First-principles data

Within r2SCAN, a Ga atom (neighbours O at 1.80, 1.84, 1.88 and 1.89 Å; nearest metal Ga at 2.71 Å) in InGaZnO4 (amorphous) (no defects, quench #7) (remark: not checked against measurements; a learned potential made the glass) is found to have an initial-state Ga 1s binding-energy shift (relative to its element's mean in the defect-free film) of 0.64 eV.